First-principles data

Formula & Case & Functional & Result \\
\hline
transition structure for the gas-phase insertion reaction between GeCl4 and SiHCl to give GeCl3SiHCl2 & singlet path & ωB97X-D3(BJ) & imaginary frequency magnitude 79 1/cm; sum of Hirshfeld charges on the atoms of the first reactant 0.04 e \\
transition structure for the gas-phase insertion reaction between SiH(CH3)3 and SiF2 to give CH3SiH(CH3)SiF2CH3 & singlet path & ωB97X-D3(BJ) & imaginary frequency magnitude 413 1/cm; sum of Hirshfeld charges on the atoms of the first reactant 0.11 e \\
transition state for the gas-phase abstraction reaction Sn(CH3)4 + CH3 → Sn(CH2)(CH3)3 + CH4 & doublet path & ωB97X-D3(BJ) & imaginary frequency magnitude 1844 1/cm; sum of Hirshfeld charges on the atoms of the first reactant 0.01 e; excess of spin-up over spin-down electrons on the first reactant's atoms 0.50 \\
transition state for the gas-phase protolysis reaction GeH3OCH3 + CH3OH → GeH2(OCH3)2 + H2 & singlet path & ωB97X-D3(BJ) & imaginary frequency magnitude 1238 1/cm; internuclear distance R(Ge–H) of the additional bond between the two reactant fragments 2.01 angstrom; bond order (Mayer) of the additional Ge···H bonding interaction between the reactants 0.14; sum of Hirshfeld charges on the atoms of the first reactant -0.06 e \\